formula	symmetry	system	theory	remark	energy per atom referenced to the Imm2 atomic arrangement [meV atom⁻¹]
BiMg2KRbSb	Aem2	-	HSE06	doubtful: it includes the strain energy of another functional's geometry	-0.097
ordered PbSe0.75Te0.25	Cmmm	-	HSE06	doubtful: it includes the strain energy of another functional's geometry	-5.477
ordered K0.5Na0.5CuS	Pmma	Cm order with 57% unlike pairs	PBEsol	doubtful: it relaxed to a cell whose proportions differ from the given one's by over 8%	0.082
CrNbHfN3	C2/m	-	HSE12s	not the ground state; doubtful: it includes the strain energy of another functional's geometry	-33.94